First-principles data

When Mn4FeRu3Ni4Ga4 [P-43m] (under uniaxial strain of -0.75% in the [111] direction) is calculated with DFT-PBEsol, the volume is 12.2 Å³/atom. When Ba4Mg3Zn [P4/mmm] (+1.2% (001) biaxial strain) is calculated with DFT-PBEsol, the volume is 37.5 Å³/atom. When InAl5As4P2 [P3m1] is calculated with DFT-r2SCAN, the volume is 22.9 Å³/atom. When MgCdTe2 [Pmc21] is calculated with SevenNet-0+D3(BJ) (machine-learned potential), the volume is 33.9 Å³/atom. When Mg3HgZn2S6 [P1] (Cm ordered phase, 33% dissimilar pairs) is calculated with PET-MAD-S 1.6 (machine-learned potential), the volume is 22.2 Å³/atom. When BiInF6 [P-3] is calculated with DFT-PBEsol, the volume is 17.5 Å³/atom. We ran DFT-r2SCAN on Sr2LuBiO6 [C2/m] (+1.6% biaxial strain in the (010) plane) and found that its volume is 15.0 Å³/atom. We ran DFT-PBEsol on MoRu5 [Cmmm] and found that its volume is 13.7 Å³/atom. When Ag5Cu2Au [Pm] is calculated with DFT-r2SCAN, the volume is 16.0 Å³/atom. We ran vdW-DF2 on InAl2B5N8 [P3m1] and found that its volume is 12.2 Å³/atom. We ran SOGGA11 on Sr2Ag2PtO2Se2 [I4/mmm] and found that its volume is 19.5 Å³/atom. We ran MACE-MPA-0 (machine-learned potential) on HfZr4CN4 [R3m] and found that its volume is 12.3 Å³/atom.